Computed values

According to PBEsol, Nb6NiGa [Pm-3] has an atomic volume of 16.3 Å³ per atom.
At the LDA level, Ca2 Cu1 P2 Pd1 [P-6m2] (biaxial ε∥ = +1%, (0001) plane) shows an atomic volume of 18.4 Å³ per atom.